Simulation summary

crystal & system & method & remark & result \\
\hline
Ru(0001) (clean surface) & reaction Ru(tmm)(CO)3 → C7H5O3Ru* + H* (by C-H scission; Ru(tmm)(CO)3 = tricarbonyl(trimethylenemethane)ruthenium) at a full inhibitor layer of butyl(dimethylamino)dimethylsilane (bound by SiMe2(nBu)(NMe2) → SiC8H20N* + ½ H2; 1.9 per nm²), 1.57 nm² supercell, gas pressure 10 Pa & transition-state theory on r²SCAN+rVV10 & not checked against measurements; a higher saddle may lie on the way; from a constrained structure, not a true saddle; no path to this product was searched; the inhibitors move aside, over an unknown barrier; the rate leaves out the wait in a deeper state, so may be far too fast; the top may be a constrained point on the way into the layer; with estimated vibrations & log10 of the net rate per site in s⁻¹ at 150 °C, ignoring competing reactions -2.2; log10 of the net rate per site in s⁻¹ at 250 °C, ignoring competing reactions -2.1; log10 of the net rate per site in s⁻¹ at 350 °C, ignoring competing reactions -2.0 \\
Cu(111) (clean surface) & reaction Hf(OiPr)4 → Hf(OiPr)3* + OiPr* (Hf(OiPr)4 = tetraisopropoxohafnium) at a full inhibitor layer of acetic acid (bound by AcOH → C2H3O2* + ½ H2; 6.7 per nm²), 1.48 nm² supercell, gas pressure 10 Pa & transition-state theory on rev-vdW-DF2//r²SCAN+rVV10 & not checked against measurements; a higher saddle may lie on the way; a product has no bond to the surface, and might desorb; a surface atom is drawn up, over an unknown barrier; from a constrained structure, not a true saddle; the inhibitors move aside, over an unknown barrier; the product can fall back, so it assumes a further step that takes 1 s; with estimated vibrations & log10 of the net rate per site in s⁻¹ at 150 °C, ignoring competing reactions -26.4; log10 of the net rate per site in s⁻¹ at 250 °C, ignoring competing reactions -22.3; log10 of the net rate per site in s⁻¹ at 350 °C, ignoring competing reactions -20.7 \\
clean distorted cubic-phase TaN(100) & reaction RuCpEt(CO)2 → C9H9O2Ru* + H* (by C-H scission, with the H going to the surface's N; RuCpEt(CO)2 = dicarbonyl(cyclopentadienyl)(ethyl)ruthenium), 1.54 nm² supercell, gas pressure 10 Pa & transition-state theory on rev-vdW-DF2//r²SCAN+rVV10 & this method missed its lab check on sticking probabilities; a structure isn't fully relaxed; its electronic state is in doubt; the ideal slab's distortion is peculiar to this cell; the product can fall back, so it assumes a further step that takes 1 s; with estimated vibrations & log10 of the net rate per site in s⁻¹ at 150 °C, ignoring competing reactions -10.3; log10 of the net rate per site in s⁻¹ at 250 °C, ignoring competing reactions -8.3; log10 of the net rate per site in s⁻¹ at 350 °C, ignoring competing reactions -7.0; log10 of the net rate per site in s⁻¹ at 450 °C, ignoring competing reactions -6.0 \\
Si$_{0.5}$Ge$_{0.5}$(100) carrying OH on the Si and H on the Ge of each dimer, alternately on either side of the row & reaction Ru(tmm)(CO)3 → Ru(tmm)(CO)2* + CO (Ru(tmm)(CO)3 = tricarbonyl(trimethylenemethane)ruthenium), 1.22 nm² supercell, gas pressure 10 Pa & transition-state theory on ωB97M-V//r²SCAN+rVV10 & r2SCAN+rVV10 missed its lab check on sticking probabilities; one random arrangement of the alloy; with estimated vibrations & log10 of the net rate per site in s⁻¹ at 150 °C, ignoring competing reactions -13.6; log10 of the net rate per site in s⁻¹ at 250 °C, ignoring competing reactions -11.3; log10 of the net rate per site in s⁻¹ at 350 °C, ignoring competing reactions -9.7; log10 of the net rate per site in s⁻¹ at 450 °C, ignoring competing reactions -8.6 \\